The (001) face of tetragonal RuSrSi (P4/nmm) was studied in r2SCAN meta-GGA, where its surface energy equals 0.3 J/m2.
The (10-14) face of rhombohedral TiZrC2 (R-3m) was studied in r2SCAN meta-GGA, where its surface energy equals 1.7 J/m2.
Within r2SCAN meta-GGA, the (10-1) surface of CaCu5V2O12 (P2) is found to have a surface energy of 0.7 J/m2.
The (210) face of cubic HfSrBaGeO6 (F-43m) was studied in r2SCAN meta-GGA, where its surface energy equals 1.5 J/m2.
The (100) face of triclinic Ti3Sc3La5O18 (P-1) was studied in r2SCAN meta-GGA, where its surface energy equals 1.2 J/m2.
Within r2SCAN meta-GGA, the (010) face of monoclinic Ga4Mn3 (C2/m) is found to have a surface energy of 1.2 J/m2.
The (110) face of monoclinic Ba24NaN8F23 (Cm) was studied in r2SCAN meta-GGA, where its surface energy equals 0.3 J/m2.
Within r2SCAN meta-GGA, the (010) face of triclinic Ta3IrIn3Bi8SbO28 (P1) (remark: may be polar) is found to have a surface energy of 0.9 J/m2.